rutile SnO2 (space group P42/mnm), Bi on Sn's site, charge 0, spin 1/2, about D2h symmetry, nucleus: Sn with 6 O at 2.06 to 2.07 Å, 4.75 Å from the atom with the most spin, mean of 4 alike; HSE; integrated spin magnetization in the atom's Voronoi volume 0.001 electrons; local s-channel spin population (PAW-sphere projection) 0.001 electrons
reaction Ti(C6H6)2(g) → TiC(s) + 8 C(s) + 3 CH4(g); r²SCAN+rVV10//rev-vdW-DF2 (remark: this method missed its lab check, putting depositions too far uphill); ΔE_rxn (electronic) -5.92 eV; thermodynamic driving force as ΔG of reaction at 200 °C, each gas at 1 bar -7.07 eV; thermodynamic driving force as ΔG of reaction at 300 °C, each gas at 1 bar -7.28 eV; thermodynamic driving force as ΔG of reaction at 400 °C, each gas at 1 bar -7.48 eV
non-crystalline In–Ga–Zn oxide with [In]:[Ga]:[Zn] = 1:3:6, Zn atom (bonded to 4 O at 1.92 to 2.06 Å), defect-free, melt-quenched sample 5; LAK on r²SCAN geometries (remark: such values missed their lab check; a learned potential made the glass; the sign means little, as η is near 1); ⁶⁷Zn NMR quadrupolar coupling parameter C_Q 14.9 MHz
Sn at the Σ5 (001) twist grain boundary in fcc Rh, substituting for Rh, 2.77 solute atoms per nm²; LAK + Landauer transport (remark: the same calculation in r2SCAN missed its lab check on pure metals' clean boundaries; may not be converged); ΔγGB (specific resistance change from the clean GB) 0.187 fΩ m²; RA product 0.562 fΩ m²; ⟨R⟩, average electron reflection probability 57.4 %; G/A (Landauer) 1.022 ×10¹⁵ S/m²
bixbyite indium(III) oxide, nearest-neighbor C_{O}–Ti_{In} pair, charge +2, spin 1/2, on the In site with 6 O at a mean 2.19 Å, about C1 symmetry, nucleus: In with 5 O at 2.16 to 2.20 Å and 1 C at 2.40 Å, 2.4 Å from the atom with the most spin; HSE (remark: the isotropic part lacks core polarization); smallest-magnitude principal value of the ¹¹⁵In hyperfine tensor 358 MHz; indium-115 hyperfine tensor eigenvalue with the second-largest absolute value 361 MHz; A(¹¹⁵In) principal value (largest in magnitude) 438 MHz
clean AlN(11-20), reaction B(C2H5)3(g) → B(C2H5)2* + C2H5* (dissociative adsorption; B(C2H5)2 goes to the N atom and C2H5 to the Al atom) at two bonded surface atoms (bare Al and bare N), 1.07 nm² cell; r²SCAN+rVV10; vibrational zero-point contribution to the energy barrier from the adsorbed state -0.04 eV; change in zero-point energy from the separated reactants to the transition state -0.04 eV; zero-point vibrational energy (ZPVE) correction to the adsorption energy prior to reaction 0.00 eV; ZPE correction to ΔEr, separated reactants → product -0.02 eV
acid-hydrolytic rupture of the Si–N linkage of Si(NH2)2(OH)-NHSiH3 (a molecular model of silicon nitride) by H3O⁺ in aqueous media, etchant 1 mol dm⁻³, 1 additional explicit solvent water, associative mechanism; r²SCAN-D4/SMD//B3LYP-D4 (remark: this method missed its lab check; the change with temperature is unreliable; probably overstates the barrier, as another protonated group would leave first; with so few waters the barrier may be far off; ωB97M-V's Si-N barriers are far below those from measured etch rates); decadic logarithm of the Eyring–Polanyi rate per bond in s⁻¹ at 80 °C with etchant at 1 mol dm⁻³ 0.1; decadic logarithm of the Eyring–Polanyi rate per bond in s⁻¹ at 160 °C with etchant at 1 mol dm⁻³ 2.1
PbZrO3 (space group Pbam), Cd on Zr's site; HSE (remark: the host's gap is unsure); (0/2−) charge transition level above the VBM 0.66 eV; (0/2−) charge transition level below the CBM 3.26 eV
baddeleyite (zirconium dioxide), Sc_{Zr} center, total magnetic moment 1 μB for q = 0 and 0 μB for q = -1; HISS + one-dimensional multiphonon theory with HSE06 coupling (remark: the same atoms are lower as another defect; the host also self-traps holes; from an extrapolated curve; near or past the s-wave limit, so it only shows fast capture; such values missed their lab check badly, and real capture can be far faster); direct MPE hole capture cross section at 300 K (initial charge -1) 1.3e-12 cm²
Ta2AlC (space group P63/mmc), Ca on Ta's site; RPBE on r²SCAN geometries (remark: not checked against measurements); Ca impurity formation energy, referenced to bulk Ca and bulk Ta 2.01 eV
a single V adatom on bare TiN(100); RPBE (remark: the same calculation in r2SCAN+rVV10 missed its lab check on barriers; the program warned about an electronic state); Ea for hopping along the fast-diffusion direction 0.398 eV
TaN (space group P-62m), dissolved Li, rich limits set by the pure elements or spontaneous vacancies, ignoring other compounds; r²SCAN (remark: not checked against measurements; may not be converged with the cell's size; this route is in doubt); equilibrium Ea for interstitial diffusion from the ground-state site, Ta-rich 5.29 eV; equilibrium Ea for interstitial diffusion from the ground-state site, N-rich 7.99 eV